Calculated properties

Crystal & System & Theory & Remark & Mean length of the stretching bonds [Å] \\
\hline
(0001)-oriented β-Si$_3$N$_4$ with 6.0 NH$_2$ and 6.0 NH surface species per nm² & band of the antisymmetric C-H stretch of CH2 bonded to two C (mixed with the antisymmetric C-H stretch of CH3 bonded to C; one mode per cell) at the reacting site after the step N-H* + Si(nPr)(OMe)3 → N-Si(nPr)(OMe)2* + MeOH, 1.5 nm² cell & rev-vdW-DF2 & the product may have lower forms & 1.105 \\
(10-10) surface of α-quartz SiO$_2$ bearing 7.6 vicinal silanols per nm² & band of the Si-O stretch of OH bonded to Si (the higher in wavenumber of 2 such; 3 modes per cell) at the reacting site before the step O-H* + HfCl4 → O-HfCl3* + HCl, 1.3 nm² cell & DFT (PBEsol) & - & 1.626 \\